amorphous TiO2, reaction Ti-O + NH3 → Ti-NH2 + H-O of one molecule with one Ti-O bond, at one 2.02 Å bond picked as typical, with the attacked Ti bonded to 6 O, and the leaving O to 3 Ti at angles of 109° and 129° to the bond, at the transition state by r2SCAN+rVV10 (remark: a learned potential made the glass; other bonds change too; the attacked bond doesn't fully break) → Ti–O distance (attacked atom to leaving atom) 3.09 Å, distance of the molecule's nitrogen atom from the attacked titanium atom 2.04 Å, N(molecule)–H(transferred) distance 1.42 Å, distance of the transferred hydrogen atom from the leaving oxygen atom 1.06 Å
amorphous TiSi2O6, reaction Ti-O + H2O → Ti-OH + H-O of one molecule with one Ti-O bond, at one 2.18 Å bond picked for a low transition state and for a low product, with the attacked Ti bonded to 6 O, and the leaving O to 3 Ti at angles of 92° and 98° to the bond, in the product by r2SCAN+rVV10 (remark: a learned potential made the glass; other bonds change too) → Ti–O distance (attacked atom to leaving atom) 3.61 Å, distance of the molecule's oxygen atom from the attacked titanium atom 2.03 Å, O(molecule)–H(transferred) distance 3.56 Å, distance of the transferred hydrogen atom from the leaving oxygen atom 0.98 Å
non-crystalline SrTiO3, reaction Ti-O + H2O → Ti-OH + H-O of one molecule with one Ti-O bond, at one 1.8 Å bond picked for a low transition state, with the attacked Ti bonded to 5 O, and the leaving O to 1 Ti and 3 Sr at angles of 100°, 100° and 106° to the bond, with the molecule beside it, before it reacts by r2SCAN+rVV10 (remark: a learned potential made the glass; other bonds change too) → Ti–O distance (attacked atom to leaving atom) 1.83 Å, distance of the molecule's oxygen atom from the attacked titanium atom 3.05 Å, O(molecule)–H(transferred) distance 1.00 Å, distance of the transferred hydrogen atom from the leaving oxygen atom 1.59 Å